First-principles data

Q: What does r²SCAN give for ZrPd₄Al₃ (R3̄m)?
A: The heat of formation is -0.82 eV/atom.

Task: estimate the r²SCAN result for YAg₃S₃ (R3̄).
Answer: pressure derivative of the band gap 56.0 meV/GPa, calculated derivative of the band gap with respect to ln V -3.92 eV, calculated derivative of the smallest direct gap with respect to ln V -3.92 eV and bulk modulus under hydrostatic loading 70.1 GPa

Task: estimate the r²SCAN result for HfZrZn₃ (Cmcm).
Answer: reflectance at 450 nm 41 %, reflectance at 550 nm 44 %, reflectance at 633 nm 47 % and reflectance at 650 nm 48 %

Task: estimate the r²SCAN result for In₃Ga₈ (Immm).
Answer: number of 5s electrons per indium atom in filled states 1.3, normalized first moment of the occupied In 5s projected density of states about E_F -3.94 eV, number of 5p electrons per indium atom in filled states 1.3, normalized first moment of the occupied In 5p projected density of states about E_F -3.79 eV, number of 4s electrons per gallium atom in filled states 1.1 and normalized first moment of the occupied Ga 4s projected density of states about E_F -6.21 eV

Task: estimate the r²SCAN+rVV10 result for Cs₂RbInP₂ (Ibam).
Answer: heat of formation -0.55 eV/atom

Q: What does r²SCAN+rVV10 give for PaO₂I (Cmcm)?
A: The in-plane m_e* is 10 mₑ, the density of states effective mass for electrons is 14 mₑ, the effective conduction band density of states (300 K) is 1.3e+21 cm⁻³, the energy difference between the first and second conduction bands is 0.00 eV, the effective mass (holes) is 1.4 mₑ and the in-plane hole effective mass is 0.95 mₑ.

Q: What does r²SCAN give for NbRh₂Cu (P4/mmm)?
A: The ħω_p is 3.80 eV, the root-mean-square Fermi velocity is 5.99 ×10⁵ m/s, the resistivity–mean free path product (ρλ) is 22.3 ×10⁻¹⁶ Ω m², the ħω_p,min is 3.55 eV, the maximum plasma energy ħω_p is 3.92 eV and the product of bulk resistivity and mean free path (ρ_0λ) along the optimal axis is 21.3 ×10⁻¹⁶ Ω m².

Task: estimate the r²SCAN result for IrAu₂Sn₆ (Immm).
Answer: Ir–Sn nearest-neighbor distance 2.77 angstrom and Au–Sn nearest-neighbor distance 2.87 angstrom